Computed values

crystal & system & theory & remark & result \\
\hline
hydroxylated (111) surface of bixbyite-type In$_2$O$_3$ with a bridging OH coverage of 3.4 nm⁻² & - & PBEsol ΔSCF on r²SCAN+rVV10 geometries & its calibration, in a metal, may not carry over & core-level In 3d5/2 binding energy (interior line, about 4 Å deep, from the vacuum level, calibrated to one measured line) 448.19 eV \\
GaN(10$\bar{1}$0) (clean surface) & In atom (in CH3In; bonded to C, and to N and Ga of the surface) of reacted InMe3 (split into CH3In (on Ga and N), CH3 (on N) and CH3 (on Ga)), surface coverage 1.01 nm⁻² & r²SCAN ΔSCF on r²SCAN+rVV10 geometries & its lab check passed, but had no case like this; its calibration, in a metal, may not carry over; other products may be lower & core-level In 3d5/2 binding energy (from the vacuum level of the adsorbate-free surface, calibrated to one measured line) 449.91 eV \\
InP(110) (clean surface) & surface In atom (bonded to 3 P, and to Cl of the adsorbate; 0.3 Å below the adsorbate-free surface's top heavy atom) beside the adsorbed product of the step MoO2Cl2 → MoO2Cl* + Cl*, surface coverage 0.68 nm⁻² & r²SCAN ΔSCF on r²SCAN+rVV10 geometries & its lab check passed, but had no case like this; its calibration, in a metal, may not carry over; the product may have lower forms & core-level In 3d5/2 binding energy (from the vacuum level of the adsorbate-free surface, calibrated to one measured line) 449.38 eV \\
clean amorphous InGaZnO$_4$ & surface In atom (bonded to 4 O, and to Cl of the adsorbate; 1.0 Å below the adsorbate-free surface's top heavy atom) beside intact adsorbed InCl3, surface coverage 0.86 nm⁻² & PBEsol ΔSCF on r²SCAN+rVV10 geometries & its lab check passed, but had no case like this; one small patch, and a learned potential made the glass; its calibration, in a metal, may not carry over & core-level In 3d5/2 binding energy (from the vacuum level of the adsorbate-free surface, calibrated to one measured line) 450.28 eV \\
bare Si(100) p(2×2) surface with tilted dimers & In atom (bonded to Cl, and to 2 Si of the surface) of intact adsorbed InCl3, surface coverage 0.85 nm⁻² & r²SCAN ΔSCF on r²SCAN+rVV10 geometries & its lab check passed, but had no case like this; partly dissociated, with a bond stretched by over 18%; its calibration, in a metal, may not carry over; at best metastable, as a reacted form is lower & core-level In 3d5/2 binding energy (from the vacuum level of the adsorbate-free surface, calibrated to one measured line) 449.52 eV \\
gaseous triethylindium (InEt3) & In atom (bonded to 3 C), isolated molecule & HSE06 ΔSCF on r²SCAN+rVV10 geometries & its lab check passed, but lacked some of these elements; its calibration, in a metal, may not carry over & core-level In 3d5/2 binding energy (from the vacuum level, calibrated to one measured line) 450.14 eV \\
RuAl(110) (clean surface) & In atom (in ClIn; bonded to Cl, and to 2 Ru of the surface) of reacted InCl3 (split into ClIn (on Ru) and 2 × Cl (on Al and Ru)), surface coverage 1.00 nm⁻² & RPBE ΔSCF on r²SCAN+rVV10 geometries & its lab check passed, but had no case like this; its calibration, in a metal, may not carry over; other products may be lower & core-level In 3d5/2 binding energy (from the Fermi level, calibrated to one measured line) 443.83 eV \\
Al$_2$O$_3$ (amorphous, 7.2 surface F per nm²) & In atom (bonded to 3 C, and to F of the surface) of intact adsorbed InMe3, surface coverage 0.90 nm⁻² & PBEsol ΔSCF on r²SCAN+rVV10 geometries & its lab check passed, but had no case like this; one small patch, and a learned potential made the glass; the surface is metastable, as it has a lower form; its calibration, in a metal, may not carry over; at best metastable, as a reacted form is lower; a bond of the surface opens & core-level In 3d5/2 binding energy (from the vacuum level of the adsorbate-free surface, calibrated to one measured line) 451.96 eV \\
α-cristobalite SiO$_2$ (101) with a trimethylsiloxy grafting density of 2.4 nm⁻² and a surface OH density of 2.4 nm⁻² & In atom (bonded to 3 C, and to O of the surface) of intact adsorbed InMe3, surface coverage 0.61 nm⁻² & PBEsol ΔSCF on r²SCAN+rVV10 geometries & its lab check passed, but had no case like this; one of several forms of this termination; its calibration, in a metal, may not carry over & core-level In 3d5/2 binding energy (from the vacuum level of the adsorbate-free surface, calibrated to one measured line) 448.65 eV \\
clean Ir(111) & In atom (in C2H6In; bonded to 2 C, and to 3 Ir of the surface) of the adsorbed product of the step InMe3 → InMe2* + Me*, surface coverage 0.98 nm⁻² & r²SCAN ΔSCF on r²SCAN+rVV10 geometries & its lab check passed, but had no case like this; its calibration, in a metal, may not carry over; the product may have lower forms & core-level In 3d5/2 binding energy (from the Fermi level, calibrated to one measured line) 443.40 eV \\
fluorinated ($\bar{1}$11) face of monoclinic-phase HfO$_2$ carrying 18.3 fluorine atoms per square nanometer & In atom (in C2H6In; bonded to 2 C, and to 2 F of the surface) of reacted InMe3 (split into C2H6In (on F) and CH3 (on Hf)), surface coverage 0.76 nm⁻² & PBEsol ΔSCF on r²SCAN+rVV10 geometries & its lab check passed, but had no case like this; the surface is metastable, as it has a lower form; its calibration, in a metal, may not carry over; other products may be lower & core-level In 3d5/2 binding energy (from the vacuum level of the adsorbate-free surface, calibrated to one measured line) 451.98 eV \\
clean W(110) & In atom (in CH3In; bonded to C, and to 4 W of the surface) of reacted InMe3 (split into CH3In (on W) and 2 × CH3 (on W)), surface coverage 0.88 nm⁻² & PBEsol ΔSCF on r²SCAN+rVV10 geometries & its lab check passed, but had no case like this; its calibration, in a metal, may not carry over; other products may be lower & core-level In 3d5/2 binding energy (from the Fermi level, calibrated to one measured line) 443.54 eV \\